With rev-vdW-DF2, we obtain for AlBrI2(ads) → AlBrI(ads) + I(ads) on Al-terminated D023-ZrAl3(110) (remark: the saddle is mainly another motion than the bond's breaking) a r(Al···I) of the scissile bond in the transition structure of 2.85 angstrom, an absolute value of the transition-state imaginary frequency, frozen slab of 11 cm⁻¹, a net charge on the adsorbate at the saddle point (Bader partitioning) of -1.19 e and a ΔE_ZPE‡ for the forward reaction of 0.00 eV.
With rev-vdW-DF2, we obtain for the reaction Al(N(CH3)2)I2* → Al(N(CH3)2)I* + I* on Al/Cu-terminated θ-CuAl2(101) a r(Al···I) of the scissile bond in the transition structure of 3.47 angstrom, an absolute value of the transition-state imaginary frequency, frozen slab of 34 cm⁻¹, a net charge on the adsorbate at the saddle point (Bader partitioning) of -0.38 e and a ΔE_ZPE‡ for the forward reaction of -0.02 eV.